Calculated properties

PET-OMAD-S (machine-learned potential) run on Mg-Ir-Pd compound Mg6IrPd2 (P-3m1) (remark: without LO-TO splitting) finished: top optical phonon = 319 cm-1
r2SCAN meta-GGA run on Ti2Ge (P4/nmm) (remark: without LO-TO splitting) finished: top optical phonon = 358 cm-1